crystal, symmetry, functional, result
CaFe₃O(PO₄)₃, P2₁/m, HSE06, magnitude of the largest Fe magnetic moment within atomic spheres 4.07 Bohr magnetons; magnitude of the largest O magnetic moment within atomic spheres 0.12 Bohr magnetons
SrRhCu2, R-3m, r2SCAN, ρλ figure of merit along the worst transport axis 39.8 ×10⁻¹⁶ Ω m²